r2SCAN+rVV10 gives chlorine-modified amorphous Al<sub>2</sub>O<sub>3</sub> (bare starting surface, 0.9 substitutions/nm², each replacing one O with 2 Cl) (cell area 1.11 nm²) (remark: a rebuilt layer, which a real surface needn't reach; from a provisional projection; one patch of a glass that a learned potential made) a mean Cl-Al ICOHP for added Cl bonded to 2 Al of -4.79 eV and an ICOBI bond index of the Cl–Al bonds, averaged over added Cl with Al coordination number 2 of 0.54.